crystal  case  theory  cleavage energy E_cl [J m-2]
orthorhombic silicon diarsenide  sheet, layer count 3  r2SCAN+D3(BJ)  0.4